First-principles data

At the DD-RSH-CAM level, erbium on the arsenic site (Er_As) in α-arsenic selenide (4e site, 3-fold Se coordination, ⟨d⟩ = 2.42 Å) (remark: this charge state isn't settled) shows a nearest-neighbour Er–Se distance, charge state +2 of 2.79 Å, an off-center displacement of Er (charge state +2) of 1.25 Å, a nearest-neighbour Er–Se distance, charge state 0 of 2.76 Å, an off-center displacement of Er (charge state 0) of 0.72 Å, a nearest-neighbour Er–Se distance, charge state -2 of 2.80 Å and an off-center displacement of Er (charge state -2) of 0.72 Å.